First-principles data

| compound | symmetry | system | functional | remark | result |
|---|---|---|---|---|---|
| SrAuIn | Pnma | r2SCAN structure, axes b < a < c | DFT (r2SCAN) | - | vF (Fermi-surface average) 5.92 ×10⁵ m/s |
| the gas-phase reaction MnCp(vtms)(CO)2 → MnCp(CO)2 + SiMe3(vinyl) | - | vtms: vinyltrimethylsilane | a collision-limit estimate on ωB97M-V//PBE0-D3(BJ) | not checked against measurements; unsure, as CCSD(T) disagrees; a ground state's spin is unsure | upper limit of log10 k∞ (k∞ in s⁻¹) at 200 °C 8.4; upper limit of log10 k∞ (k∞ in s⁻¹) at 300 °C 10.6; upper limit of log10 k∞ (k∞ in s⁻¹) at 400 °C 12.2 |